Calculated properties

Co₄Pt₃ (Imm2, No. 44)
functional: GAM
net magnetic moment μ: 1.3 μ_B/atom